First-principles data

## Bi<sub>2</sub>SnO<sub>5</sub> in Cmc2<sub>1</sub>
DFT (r2SCAN) results
calculated density: 8.05 g cm⁻³
E<sub>compound</sub> − E<sub>competing</sub> phases: 118 meV/atom
crystal binding energy relative to isolated atoms: 4.16 eV atom⁻¹

## ThSiI in P-3m1
r2SCAN+rVV10 results
formation energy per atom: -1.08 eV atom⁻¹

## In2SiF6 in Fm-3m, start: r²SCAN
G0W0@r2SCAN results
smallest vertical quasi-particle gap at the G₀W₀ level with an r²SCAN reference: 6.58 eV
G₀W₀/r²SCAN gap difference E<sub>g</sub>(direct) − E<sub>g</sub>(fundamental): 0.00 eV

## Mg<sub>6</sub>SbAsN<sub>2</sub> in P4/mmm, carriers: holes
a calculation of masses (PBEsol's bands fitted to HSE06's, with spin-orbit coupling) results
assured N<sub>v</sub>*K* for holes (HSE06): 1.3
smallest HSE06 direct gap between the top two valence bands near the band edge: 0.06 eV

## NaCaP in P-62m
DD-RSH-CAM results
calculated E<sub>g</sub>^dir − E<sub>g</sub> (DD-RSH-CAM): 0.00 eV

## CaLa<sub>3</sub>Sb<sub>2</sub> in I4mm
linear response in PBEsol results
total EPC strength: 0.64

## Li<sub>3</sub>GaAl<sub>2</sub>O<sub>6</sub> in Pna2<sub>1</sub>
DFT (r2SCAN) results
formation energy per atom: -2.71 eV atom⁻¹

## Zn<sub>3</sub>O<sub>2</sub>Se in Cmc2<sub>1</sub>
the Wannier-Mott model (on r2SCAN's masses and permittivity) results
effective Bohr radius of the Mott-Wannier exciton: 25.2 Å
Wannier-Mott exciton binding energy: 0.052 eV